Simulation summary

Pd3V2 [I4/mmm] by BEEF-vdW → average volume per atom 14.6 Å^3/atom
As2Cs2K2Zn [R-3m] by r2SCAN → average volume per atom 41.1 Å^3/atom
Ge2SeTe3Y6 [C2] by r2SCAN → average volume per atom 27.3 Å^3/atom
O4PbZn3 [P-4m2] by BLYP → average volume per atom 14.8 Å^3/atom